First-principles data

According to HSE, LaGaN2 in P3121 (-1.2% uniaxial strain along [0001]) has a calculated bandgap of 3.87 eV.
According to sX-LDA, rock-salt BaO in Fm-3m has a calculated bandgap of 2.82 eV. Experiment gives it a band gap of 4.2 eV (single crystal).
At the r²SCAN level, rhombohedral NiCoTi2Si2 in R3m, no. 160 shows a calculated bandgap of 0.00 eV.
According to HSE12s, tetragonal Pb7Ir2Ca in I4/mmm, no. 139 has a calculated bandgap of 0.00 eV.
At the mTASK level, tetragonal Sn2Pb2SeS3 in I4/mmm, no. 139 shows a calculated bandgap of 0.23 eV.
According to HSE, rhombohedral WY6O12 in R-3, no. 148 (-1% uniaxial strain along [0001]) has a calculated bandgap of 4.63 eV.
According to HSE03, cubic BiRuBa2O6 in Fm-3m, no. 225 (remark: not the ground state) has a calculated bandgap of 1.12 eV.
At the HISS level, triclinic magnesium pyrovanadate in P-1, no. 2 (+1% uniaxial strain along [010], other dimensions held) shows a calculated bandgap of 5.40 eV.
According to HSE, CdO in Fm-3m (-1.6% biaxial strain in the (001) plane) (remark: doubtful) has a calculated bandgap of 0.83 eV. As measured, unstrained CdO (Fm-3m) has an optical gap of 2.1 eV (mostly optical gaps, may exceed electronic gap).
According to rev-vdW-DF2, CTe2 in P42/mnm (at 2 GPa) has a calculated bandgap of 0.00 eV.
According to GGA-PBEsol, hexagonal AlHf4C3 in P63/mmc, no. 194 (+1% biaxial strain in the (11-20) plane) has a calculated bandgap of 0.00 eV.
According to GGA-PBEsol, monoclinic BiPSe3 in P21/m, no. 11 (on the lattice of BiAsSe3) has a calculated bandgap of 0.29 eV.
At the SOGGA level, hexagonal dihafnium sulfide in P63/mmc, no. 194 (+2.25% shear strain between [0001] and [11-20]) shows a calculated bandgap of 0.00 eV.
At the HSE level, a sheet of Ge2S3Te (+0.8% biaxial strain in its plane) shows a calculated bandgap of 0.00 eV.
At the rVV10 level, triclinic C4H8N10O8 in P-1, no. 2 (-1.5% biaxial strain in the (001) plane) shows a calculated bandgap of 2.48 eV.
According to DFT-LDA, orthorhombic Ir7Ni2CoFe2 in Cmm2, no. 35 has a calculated bandgap of 0.00 eV.
At the mBJ level, triclinic SbPbF7 in P-1, no. 2 shows a calculated bandgap of 5.58 eV.
According to DFT-LDA, trigonal ZrSe2O6 in P-3m1, no. 164 (+1.5% biaxial strain in the (0001) plane) has a calculated bandgap of 3.65 eV.
At the r²SCAN level, FeCo5Ga2 in I4/mmm (+2% uniaxial strain along [100]) shows a calculated bandgap of 0.00 eV.
According to HSE, trigonal Al3Sr3Si2SbO14 in P321, no. 150 (+0.75% biaxial strain in the (0001) plane) has a calculated bandgap of 5.94 eV.
According to HSE06@PBE, orthorhombic MoW3O12 in Pmm2, no. 25 (+0.5% biaxial strain in the (010) plane) has a calculated bandgap of 1.99 eV.
At the GGA-PBEsol level, GdPd2Al3 in P6/mmm shows a calculated bandgap of 0.00 eV.
At the PBEsol+U level, Sr2CuCrO3S in Pmmn (spins parallel) shows a calculated bandgap of 1.26 eV.
According to GGA-PBEsol, triclinic Sn2AuPdNi8 in P-1, no. 2 (at 5 GPa) has a calculated bandgap of 0.00 eV.
According to SOGGA11, rhombohedral Pd2Co3 in R-3m, no. 166 (no spin) has a calculated bandgap of 0.00 eV.
At the PBE0 level, monoclinic AgNaH2S2 in Pm, no. 6 shows a calculated bandgap of 3.53 eV.
According to BLYP, cubic RhAgRb2F6 in Fm-3m, no. 225 has a calculated bandgap of 1.43 eV.
According to HSE, cubic AlSrBr6 in Fm-3m, no. 225 has a calculated bandgap of 0.00 eV.
At the HSE level, 6H-SiC in P63mc (+5.4% shear strain between [11-20] and [1-100]) shows a calculated bandgap of 2.42 eV. Measurements on unstrained SiC (6H, P63mc) find a band gap of 3.03 eV (0 K, indirect).
According to HSE, orthorhombic CdNa2CsF5 in Immm, no. 71 has a calculated bandgap of 6.31 eV.
According to rev-vdW-DF2, monoclinic SnIrTe4 in P2/m, no. 10 has a calculated bandgap of 0.00 eV.
At the PBEsol+SOC level, cubic InCuAuHf in F-43m, no. 216 (on the lattice of HfPdCuIn) shows a calculated bandgap of 0.00 eV.